| compound | case | functional | smallest interatomic distance between non-bonded adsorbate O and surface H atoms [Å] |
|---|---|---|---|
| iPrOH adsorbed on diamond(100)-(2×1), with one H on each dimer atom | adsorbed as the whole molecule, 0.99 per square nanometre | r²SCAN+rVV10 | 2.58 |